Simulation summary

BaSr3Li3AgAs4 [Cm] was studied in optB88-vdW (remark: doubtful: it includes the strain energy of another functional's geometry), where its energy of mixing from Ba4Li3AgAs4 and Sr4Li3AgAs4 in the Imm2 structure equals 3.844 meV/atom.